DFT results

| crystal | space group | theory | result |
|---|---|---|---|
| CoPt5Cu4 | P4/mmm | r2SCAN+SOC | MAE per unit volume 2.09 MJ/m³; MAE 1.8 meV per magnetic atom; magnetocrystalline anisotropy field μ₀H_A 21 T; magnetic hardness parameter 6.58; upper limit of the energy product 12 kJ/m³ |
| Eu(NH3)2Br2 | C2/m | r2SCAN+SOC | MAE per unit volume 0.31 MJ/m³; MAE 0.35 meV per magnetic atom |
| CrMnB2 | Amm2 | r2SCAN+SOC | MAE per unit volume 0.34 MJ/m³; MAE 0.072 meV per magnetic atom |
| Fe3GaAl | R-3m | r2SCAN+SOC | MAE per unit volume 0.41 MJ/m³; MAE 0.058 meV per magnetic atom; magnetocrystalline anisotropy field μ₀H_A 0.94 T; magnetic hardness parameter 0.65; upper limit of the energy product 240 kJ/m³ |
| Li4PdCrO6 | C2 | r2SCAN+SOC | MAE per unit volume 0.22 MJ/m³; MAE 0.14 meV per magnetic atom; magnetocrystalline anisotropy field μ₀H_A 2.5 T; magnetic hardness parameter 2.36; upper limit of the energy product 10 kJ/m³ |
| CoRuSe4 | P21/c | r2SCAN+SOC | MAE per unit volume 0.17 MJ/m³; MAE 0.11 meV per magnetic atom |
| CoCuZnGa | P4mm | r2SCAN+SOC | MAE per unit volume 0.27 MJ/m³; MAE 0.083 meV per magnetic atom |
| FeBAs2O6 | C2/c | r2SCAN+SOC | MAE per unit volume 0.065 MJ/m³; MAE 0.052 meV per magnetic atom |
| AgRuTeO6 | P-31c | r2SCAN+SOC | MAE per unit volume 0.55 MJ/m³; MAE 0.40 meV per magnetic atom |
| Tl2MoF6 | P-3m1 | r2SCAN+SOC | MAE per unit volume -3.16 MJ/m³; MAE -3.0 meV per magnetic atom |
| NbMnNi2 | P4/mmm | r2SCAN+SOC | MAE per unit volume -0.38 MJ/m³; MAE -0.12 meV per magnetic atom |
| FeIrZn | Cmcm | r2SCAN+SOC | MAE per unit volume 3.04 MJ/m³; MAE 0.76 meV per magnetic atom |
| RbBaCrH6 | F-43m | r2SCAN+SOC | MAE per unit volume -0.0077 MJ/m³; MAE -0.0066 meV per magnetic atom |
| NiPt6Sb | Fmmm | r2SCAN+SOC | MAE per unit volume 0.78 MJ/m³; MAE 0.60 meV per magnetic atom |
| CoNi3 | I4/mmm | r2SCAN+SOC | MAE per unit volume 0.78 MJ/m³; MAE 0.051 meV per magnetic atom; magnetocrystalline anisotropy field μ₀H_A 1.8 T; magnetic hardness parameter 0.90; upper limit of the energy product 239 kJ/m³ |
| K2CuCrSe4 | Fddd | r2SCAN+SOC | MAE per unit volume 0.097 MJ/m³; MAE 0.13 meV per magnetic atom |
| MnNi14Sb | P4/mmm | r2SCAN+SOC | MAE per unit volume 0.089 MJ/m³; MAE 0.0077 meV per magnetic atom; magnetocrystalline anisotropy field μ₀H_A 0.28 T; magnetic hardness parameter 0.42; upper limit of the energy product 114 kJ/m³ |
| AgFeF4 | Cmcm | r2SCAN+SOC | MAE per unit volume 0.35 MJ/m³; MAE 0.18 meV per magnetic atom |
| TiFePt3 | C2/c | r2SCAN+SOC | MAE per unit volume 0.83 MJ/m³; MAE 0.38 meV per magnetic atom; magnetocrystalline anisotropy field μ₀H_A 3.9 T; magnetic hardness parameter 1.93; upper limit of the energy product 55 kJ/m³ |
| VFe3As4 | Pm | r2SCAN+SOC | MAE per unit volume 0.20 MJ/m³; MAE 0.036 meV per magnetic atom; magnetocrystalline anisotropy field μ₀H_A 1.6 T; magnetic hardness parameter 1.62; upper limit of the energy product 19 kJ/m³ |
| Zr2MnB2 | P4/mbm | r2SCAN+SOC | MAE per unit volume 0.55 MJ/m³; MAE 0.23 meV per magnetic atom |
| Ni2RhAu | P4/mmm | r2SCAN+SOC | MAE per unit volume 0.71 MJ/m³; MAE 0.079 meV per magnetic atom; magnetocrystalline anisotropy field μ₀H_A 3.2 T; magnetic hardness parameter 1.69; upper limit of the energy product 63 kJ/m³ |
| Sr2FeSbO6 | Fm-3m | r2SCAN+SOC | MAE per unit volume -0.19 MJ/m³ |
| FeCo7Rh2 | P-1 | r2SCAN+SOC | MAE per unit volume 0.097 MJ/m³; MAE 0.0089 meV per magnetic atom; magnetocrystalline anisotropy field μ₀H_A 0.14 T; magnetic hardness parameter 0.20; upper limit of the energy product 179 kJ/m³ |
| CoPd6Ag | P4/mmm | r2SCAN+SOC | MAE per unit volume 0.21 MJ/m³; MAE 0.16 meV per magnetic atom |
| CoNi5 | Cmmm | r2SCAN+SOC | MAE per unit volume 0.23 MJ/m³; MAE 0.015 meV per magnetic atom; magnetocrystalline anisotropy field μ₀H_A 0.54 T; magnetic hardness parameter 0.51; upper limit of the energy product 219 kJ/m³ |
| MnNi4Al | C2/m | r2SCAN+SOC | MAE per unit volume 0.54 MJ/m³; MAE 0.23 meV per magnetic atom |
| Gd(OH)2Cl | P21/m | r2SCAN+SOC | MAE per unit volume 0.18 MJ/m³; MAE 0.082 meV per magnetic atom |
| Ba4ScRu3O12 | R-3m | r2SCAN+SOC | MAE per unit volume 0.50 MJ/m³; MAE 0.29 meV per magnetic atom |
| Ir2FeGa | I4/mmm | r2SCAN+SOC | MAE per unit volume 8.64 MJ/m³; MAE 3.0 meV per magnetic atom; magnetocrystalline anisotropy field μ₀H_A 22 T; magnetic hardness parameter 3.37; upper limit of the energy product 191 kJ/m³ |
| Sc3FeC3 | Cmcm | r2SCAN+SOC | MAE per unit volume 0.023 MJ/m³; MAE 0.013 meV per magnetic atom |
| TiV4Ga | Cmmm | r2SCAN+SOC | MAE per unit volume 0.0059 MJ/m³; MAE 0.0008 meV per magnetic atom |